Simulation summary

At the r2SCAN+rVV10 level, InZrTe2 (P-3m1) shows a small-sphere absorption in water over the 400–700 nm range of 14 μm²/μm³ and a small-sphere absorption in water over the 700–1350 nm range of 6.2 μm²/μm³.

According to r2SCAN meta-GGA, Sc3PdS (Cmcm) has a small-sphere absorption in water over the 400–700 nm range of 22 μm²/μm³ and a small-sphere absorption in water over the 700–1350 nm range of 6.5 μm²/μm³.

At the r2SCAN meta-GGA level, hexagonal Zr6PdGe2 (P-62m) shows a small-sphere absorption in water over the 400–700 nm range of 16 μm²/μm³ and a small-sphere absorption in water over the 700–1350 nm range of 4.7 μm²/μm³.

At the r2SCAN+rVV10 level, orthorhombic Sr2TlN (Cmcm) shows a small-sphere absorption in water over the 400–700 nm range of 24 μm²/μm³ and a small-sphere absorption in water over the 700–1350 nm range of 7.7 μm²/μm³.

At the r2SCAN meta-GGA level, tetragonal TaMoIr2 (I4/mmm) shows a small-sphere absorption in water over the 400–700 nm range of 8.8 μm²/μm³ and a small-sphere absorption in water over the 700–1350 nm range of 5.5 μm²/μm³.

At the r2SCAN meta-GGA level, monoclinic Pd8AgZn2 (C2/m) shows a small-sphere absorption in water over the 400–700 nm range of 19 μm²/μm³ and a small-sphere absorption in water over the 700–1350 nm range of 4.1 μm²/μm³.

At the r2SCAN meta-GGA level, rhombohedral Ca4Zn3 (R-3m) shows a small-sphere absorption in water over the 400–700 nm range of 43 μm²/μm³ and a small-sphere absorption in water over the 700–1350 nm range of 4.6 μm²/μm³.

According to r2SCAN meta-GGA, orthorhombic Ti3PdO (Cmcm) has a small-sphere absorption in water over the 400–700 nm range of 16 μm²/μm³ and a small-sphere absorption in water over the 700–1350 nm range of 4.0 μm²/μm³.

At the r2SCAN meta-GGA level, orthorhombic Pd5AuGa6 (Cmmm) shows a small-sphere absorption in water over the 400–700 nm range of 23 μm²/μm³ and a small-sphere absorption in water over the 700–1350 nm range of 4.1 μm²/μm³.

At the r2SCAN meta-GGA level, tetragonal SrZnGa3 (I-4m2) shows a small-sphere absorption in water over the 400–700 nm range of 11 μm²/μm³ and a small-sphere absorption in water over the 700–1350 nm range of 6.4 μm²/μm³.

According to r2SCAN meta-GGA, Y3Rh4B4C3 (I4/mmm) has a small-sphere absorption in water over the 400–700 nm range of 18 μm²/μm³ and a small-sphere absorption in water over the 700–1350 nm range of 6.7 μm²/μm³.

At the r2SCAN meta-GGA level, tetragonal Y2MgRh5Ge2 (P4/mbm) shows a small-sphere absorption in water over the 400–700 nm range of 20 μm²/μm³ and a small-sphere absorption in water over the 700–1350 nm range of 4.9 μm²/μm³.

According to r2SCAN meta-GGA, tetragonal Mg4Rh5Zn (P4/mmm) has a small-sphere absorption in water over the 400–700 nm range of 25 μm²/μm³ and a small-sphere absorption in water over the 700–1350 nm range of 5.4 μm²/μm³.

According to r2SCAN+rVV10, rhombohedral Pt3AuBi8 (R-3) has a small-sphere absorption in water over the 400–700 nm range of 11 μm²/μm³ and a small-sphere absorption in water over the 700–1350 nm range of 3.3 μm²/μm³.

At the r2SCAN meta-GGA level, orthorhombic BaRh2Zn3 (Cmcm) shows a small-sphere absorption in water over the 400–700 nm range of 25 μm²/μm³ and a small-sphere absorption in water over the 700–1350 nm range of 4.8 μm²/μm³.

At the r2SCAN meta-GGA level, hexagonal BaAuGe (P-6m2) shows a small-sphere absorption in water over the 400–700 nm range of 29 μm²/μm³ and a small-sphere absorption in water over the 700–1350 nm range of 5.1 μm²/μm³.

According to r2SCAN+U, CrSnO4 (I-4m2) has a small-sphere absorption in water over the 400–700 nm range of 8.3 μm²/μm³ and a small-sphere absorption in water over the 700–1350 nm range of 9.7 μm²/μm³.

At the r2SCAN meta-GGA level, Ca2Pd4Zn3 (Cmce) shows a small-sphere absorption in water over the 400–700 nm range of 24 μm²/μm³ and a small-sphere absorption in water over the 700–1350 nm range of 4.8 μm²/μm³.

According to r2SCAN meta-GGA, delta-yttrium(II) hydride (Fm-3m) has a small-sphere absorption in water over the 400–700 nm range of 11 μm²/μm³ and a small-sphere absorption in water over the 700–1350 nm range of 30 μm²/μm³.

According to r2SCAN meta-GGA, tetragonal Hf5In2Al (I4/mmm) has a small-sphere absorption in water over the 400–700 nm range of 14 μm²/μm³ and a small-sphere absorption in water over the 700–1350 nm range of 5.6 μm²/μm³.

At the r2SCAN meta-GGA level, Y3Mg3RhAu2 (P-62m) shows a small-sphere absorption in water over the 400–700 nm range of 25 μm²/μm³ and a small-sphere absorption in water over the 700–1350 nm range of 6.5 μm²/μm³.

At the r2SCAN meta-GGA level, orthorhombic Ca8Pd3Pt2 (Cmmm) shows a small-sphere absorption in water over the 400–700 nm range of 39 μm²/μm³ and a small-sphere absorption in water over the 700–1350 nm range of 4.9 μm²/μm³.

According to r2SCAN meta-GGA, tetragonal Sc4Ir5Al (P4/mmm) has a small-sphere absorption in water over the 400–700 nm range of 20 μm²/μm³ and a small-sphere absorption in water over the 700–1350 nm range of 4.5 μm²/μm³.

According to r2SCAN meta-GGA, tetragonal NiPdAg (P4/nmm) has a small-sphere absorption in water over the 400–700 nm range of 19 μm²/μm³ and a small-sphere absorption in water over the 700–1350 nm range of 3.7 μm²/μm³.

At the r2SCAN meta-GGA level, tetragonal TaCu3Zn2 (P4/mmm) shows a small-sphere absorption in water over the 400–700 nm range of 23 μm²/μm³ and a small-sphere absorption in water over the 700–1350 nm range of 2.4 μm²/μm³.

At the r2SCAN meta-GGA level, tetragonal MgRuSi (P4/nmm) shows a small-sphere absorption in water over the 400–700 nm range of 19 μm²/μm³ and a small-sphere absorption in water over the 700–1350 nm range of 4.4 μm²/μm³.

At the r2SCAN meta-GGA level, trigonal CaCo2P2 (P-3m1) shows a small-sphere absorption in water over the 400–700 nm range of 23 μm²/μm³ and a small-sphere absorption in water over the 700–1350 nm range of 7.0 μm²/μm³.

At the r2SCAN meta-GGA level, orthorhombic Sc3HfPt4 (Pmmm) shows a small-sphere absorption in water over the 400–700 nm range of 31 μm²/μm³ and a small-sphere absorption in water over the 700–1350 nm range of 5.7 μm²/μm³.

At the r2SCAN meta-GGA level, hexagonal GdHg3 (P6_3/mmc) shows a small-sphere absorption in water over the 400–700 nm range of 20 μm²/μm³ and a small-sphere absorption in water over the 700–1350 nm range of 3.9 μm²/μm³.

At the r2SCAN meta-GGA level, tetragonal CaAu6Ga (P4/mmm) shows a small-sphere absorption in water over the 400–700 nm range of 25 μm²/μm³ and a small-sphere absorption in water over the 700–1350 nm range of 3.9 μm²/μm³.

According to r2SCAN meta-GGA, rhombohedral ScZr4Pt5Sn5 (R3m) has a small-sphere absorption in water over the 400–700 nm range of 4.9 μm²/μm³ and a small-sphere absorption in water over the 700–1350 nm range of 0.78 μm²/μm³.

At the r2SCAN meta-GGA level, monoclinic Rh2CuAl8 (C2/m) shows a small-sphere absorption in water over the 400–700 nm range of 11 μm²/μm³ and a small-sphere absorption in water over the 700–1350 nm range of 5.1 μm²/μm³.